{"formula": "elementary step Ta(CH2)* → Ta* + CH2* on the Al-terminated Al3Ta(110) slab", "xc": "optB88-vdW//rev-vdW-DF2", "remark": "the same calculation in rev-vdW-DF2 missed its lab check; the saddle has no imaginary mode on a rigid slab", "activation barrier from the adsorbed reactant [eV]": 1.51}
{"formula": "ionizing electron–TaF4(OH) collision producing TaF4 + OH⁺ + 2e in the gas phase", "xc": "ωB97M-V//ωB97X-D3(BJ)", "remark": "not checked against measurements", "thermochemical threshold energy at 0 K [eV]": 17.95}
{"formula": "SrTiO3 (perovskite, 4 f.u. cell, 1 Ba in place of Sr)", "case": "(001) film at -3% biaxial strain, space group Cmm2, pseudocubic axes a ≤ b", "xc": "DFT-LDA", "remark": "not checked against measurements; for one orientation of the dopants; omits the quantum motion that keeps real SrTiO3 non-polar; includes local shifts around the defects", "mean polar displacement of Ti along a [Å]": 0.000, "mean polar displacement of Ti along b [Å]": 0.000, "mean polar displacement of Ti along c [Å]": 0.150}
{"formula": "Mg2Ir5B2As", "sg": "P4/mbm", "case": "geometry optimized at the r²SCAN level", "xc": "HSE06 hybrid DFT", "product ρλ of resistivity and mean free path (constant mean free path, along a) [×10⁻¹⁶ Ω m²]": 33.2, "product ρλ of resistivity and mean free path (constant mean free path, along c) [×10⁻¹⁶ Ω m²]": 9.07, "product ρλ of resistivity and mean free path (constant mean free path, from the conductivity's mean over directions) [×10⁻¹⁶ Ω m²]": 17.6}
{"formula": "a Si dangling bond (backed by three Si) near the interface of nitrided SiO2 on Si(001)", "case": "1.4 Å into the Si from interface 1", "xc": "HSE06 hybrid DFT", "remark": "one site in one model; this method failed its lab check", "vertical level above valence band of Si (charge 0 to -1) [eV]": 1.16, "relaxation energy after the vertical transition (charge 0 to -1) [eV]": 0.34, "vertical level above valence band of Si (charge -1 to 0) [eV]": 0.38, "relaxation energy after the vertical transition (charge -1 to 0) [eV]": 0.44, "mass-weighted displacement ΔQ between the charge states (0/-1) [amu^½ Å]": 2.7}
{"formula": "reaction Ru(tmm)(CO)* → Ru(tmm)* + CO* on Ru/Si-terminated CsCl-type RuSi(110)", "case": "tmm: trimethylenemethane", "xc": "harmonic transition-state theory on r²SCAN+rVV10//rev-vdW-DF2", "remark": "the same calculation in rev-vdW-DF2 missed its lab check on barriers", "log10 of the forward rate constant in s⁻¹ (200 °C)": 6.5, "log10 of the forward rate constant in s⁻¹ (300 °C)": 7.7, "log10 of the forward rate constant in s⁻¹ (400 °C)": 8.4, "log10 of the backward rate constant in s⁻¹ (300 °C, per site at unit coverages)": 10.5}
{"formula": "aqueous cleavage of the Si-O bond of Si(OH)3-OH by OH⁻", "case": "with 3 extra explicit water molecules and 1 M etchant, via an associative route", "xc": "B3LYP-D4/C-PCM", "remark": "this method missed its lab check", "Gibbs energy rise at 25 °C (between the two points that set ωB97M-V's barrier) [kJ/mol]": 63.5}
{"formula": "amorphous In-Ga-O with In:Ga = 1:5", "case": "Ga atom (neighbours O at 1.86, 1.92 and 1.94 Å; nearest metal Ga at 3.09 Å; 1.55 Å from the defect) with the most spin in its sphere at an O vacancy (charge +1; the missing O was bonded to 1 In and 2 Ga; nearest metals Ga at 1.5 Å, Ga at 2.5 Å, In at 2.6 Å, In at 3.4 Å and Ga at 3.6 Å)", "xc": "r2SCAN meta-GGA", "remark": "a learned potential made the glass; this form is never the stable one in HSE06", "net s spin on the atom (in its PAW sphere) [electrons]": 0.166, "net p spin on the atom (in its PAW sphere) [electrons]": 0.111, "net d spin on the atom (in its PAW sphere) [electrons]": 0.004}
{"formula": "ZrO2:Ni (3.12 cat%) in the monoclinic P21/c phase with compensating V_O on 1.56% of sites", "case": "zero stress, one Zr31NiO63 special quasirandom structure (SQS)", "xc": "HSE06 hybrid DFT", "mean static permittivity (at fixed strain)": 19.0, "lowest principal static permittivity (at fixed strain)": 16.3, "middle principal static permittivity (at fixed strain)": 19.7, "highest principal static permittivity (at fixed strain)": 21.0}
{"formula": "(001)-oriented polar orthorhombic ZrO2 (space group Pca2_1) between short-circuited (110)-oriented molybdenum electrodes", "case": "single-domain ferroelectric 8 cation planes thick, misfit taken up by straining bcc Mo, abrupt interfaces, taking P = 0 for cubic fluorite", "xc": "PBEsol with a finer k-mesh on r²SCAN+rVV10 geometries", "remark": "the same calculation in HSE06 missed its lab check", "electron barrier (interface that the polarization points away from) [eV]": 1.25, "electron barrier (interface that the polarization points toward) [eV]": 1.07, "hole barrier (interface that the polarization points away from) [eV]": 2.60, "hole barrier (interface that the polarization points toward) [eV]": 2.77}
{"formula": "gaseous Hf(EtCp)(NMe2)", "case": "name: (dimethylamido)(ethylcyclopentadienyl)hafnium", "xc": "ωB97M-V//ωB97X-D3(BJ)", "Hf 5d share of the extra electron's orbital in the relaxed anion [%]": 76, "C 2p share of the extra electron's orbital in the relaxed anion [%]": 13, "Hf 6s share of the extra electron's orbital in the relaxed anion [%]": 6, "root-mean-square radius of the extra electron's orbital in the relaxed anion [Å]": 1.9}
{"formula": "V_O defect in amorphous In-Ga oxide, In/Ga = 1/1", "case": "180-atom supercell, sample 8, E_F at the CBM, referenced to ½O2", "xc": "HISS", "remark": "a learned potential made the glass; not checked against measurements", "formation energy at the most stable site (charge 0) [eV]": 2.80}